Computed values

Q: What does r²SCAN+rVV10 with HSE06 band edges give for a missing Ag atom in Ag2In2SSe3 in C2, #5 (in the growth limit that most favours this defect)?
A: The defect formation energy at mid-gap is 0.56 eV.